DFT results

## ordered CrS1.5Se0.5 (P3m1), -0.5% equibiaxial strain in (0001)
r2SCAN+D3(BJ) results
total energy per atom referenced to zero strain: 0.691 meV atom⁻¹
average in-plane stress (tensile positive): -1.268 GPa

## fcc Ir
PBEsol results
density of electronic states g(E) within roughly 0.2 eV on either side of the Fermi level: 0.899 states/eV per atom
⟨vF⟩: 7.988 10⁵ m/s

## CrZr2NbN4 (chromium zirconium niobium nitride) (C2/m)
OFR2 results
theoretical electronic band gap: 0.0 eV

## Sr2N (strontium nitride) (R-3m)
r2SCAN+D3(BJ) results
frequency of the lowest Γ-point optical mode (negative values denote imaginary frequencies): 103.1 cm-1

## In2Ga5P7 (indium gallium phosphide) (R3m), uniaxial [0001] strain of +4.5%
r²SCAN results
cell volume per atom: 22 Å3/atom

## FeCo4AgGa2 intermetallic (P4/mmm)
SCAN+rVV10 results
density of electronic states g(E) within roughly 0.2 eV on either side of the Fermi level: 0.522 states/eV per atom
spin polarization near EF: -28.01 %
maximum spin magnetic moment on a single atom: 2.858 μ_B

## Lu3AlTe6 (lutetium aluminum telluride) (R-3)
MACE-MPA-0 (machine-learned potential) results
heat of formation: -1.1 eV/atom

## Lu4CO3 (Cmmm)
PBEsol results
heat of formation: -2.4 eV/atom

## CaAu2 intermetallic (P6/mmm)
LAK results
density of electronic states g(E) within roughly 0.2 eV on either side of the Fermi level: 0.283 states/eV per atom

## ordered BiSbSe1.5Te1.5 (R3m)
rev-vdW-DF2 results
remark: doubtful: the gap is so narrow that the bands may be crossed or inverted
theoretical electronic band gap: 0.0 eV

## TiSn3S5Te3 (P3m1)
r2SCAN+D3(BJ) results
heat of formation: -0.6 eV/atom

## K5BiO5 (C2/m)
MACE-MPA-0 (machine-learned potential) results
remark: without LO-TO splitting
highest-frequency Γ mode without LO–TO splitting: 477 cm-1

## Co3GaAl2 intermetallic (I4/mmm), I4/mmm ordered phase, 67% dissimilar pairs
PBEsol results
density of electronic states g(E) within roughly 0.4 eV on either side of the Fermi level: 0.545 states/eV per atom
ΔE relative to the P4/mmm configuration: -0.010 meV atom⁻¹

## Ta11W intermetallic (Cmmm), +3% equibiaxial strain in (001)
PBEsol results
theoretical electronic band gap: 0.0 eV

## GeN (Pnnm)
MACE-MPA-0 (machine-learned potential) results
G_Hill: 40.60 GPa
aggregate Young's modulus Y (VRH): 105.5 GPa
Poisson's ratio from the Hill-averaged bulk and shear moduli: 0.299
longitudinal sound speed in the polycrystalline material: 5.531 km s⁻¹
transverse acoustic velocity vT in polycrystalline form: 2.962 km s⁻¹
θD from the mean sound velocity: 394.6 K

## ordered Ti5Ta0.5Nb0.5 (C2/m), +3.6% equibiaxial strain in (001)
r²SCAN results
maximum distance from Ta to its first-shell neighbors: 2.996 Å
perpendicular strain ε⊥ along the (001) normal: -5.719 %